Calculated properties

LAK run on Sr3AlO (Pm-3m) finished: volume = 28.0 Å³ per atom
DFT (PBEsol) run on MgTiF6 (C2/m) finished: volume = 14.3 Å³ per atom
PET-OMat-S (machine-learned potential) run on Ti2W2N3 (I4/mmm) finished: volume = 10.8 Å³ per atom
DFT (LDA) run on Ta2CrIr (P4/mmm), at 8 GPa finished: volume = 14.4 Å³ per atom
MS-B86bl run on PbFeO3 (Pm-3m) finished: volume = 11.7 Å³ per atom
DFT (LDA) run on Sn2Zn2S2TeSe (Pm) finished: volume = 24.5 Å³ per atom
hybrid DFT (HSE06) run on GaAl3As4 (P3m1) finished: volume = 22.9 Å³ per atom
SCAN run on CdAlAsSe (R3m), -3% biaxial strain in the (0001) plane finished: volume = 24.3 Å³ per atom
MACE-MPA-0 (machine-learned potential) run on Li2BaO2 (P-3m1) finished: volume = 14.1 Å³ per atom
MACE-MPA-0 (machine-learned potential) run on SrPdAuSi2 (I-4m2), uniaxial [110] strain of +1.2% finished: volume = 19.5 Å³ per atom
r2SCAN+SOC run on Mg3Au2In (P4/mmm) finished: volume = 19.0 Å³ per atom
DFT (LDA) run on LiRhF4 (Cmmm), uniaxial [010] strain of +2.4% finished: volume = 10.6 Å³ per atom
hybrid DFT (HSE06) run on Na2Al2OSe3 (C2) finished: volume = 22.2 Å³ per atom
DFT (r2SCAN) run on TiPt6Pd (P4/mmm), +2% biaxial strain in the (001) plane finished: volume = 15.3 Å³ per atom
DFT (LDA) run on Si3C2Sn (Cm) finished: volume = 15.1 Å³ per atom
MACE-MPA-0 (machine-learned potential) run on GaO (Imm2) finished: volume = 15.9 Å³ per atom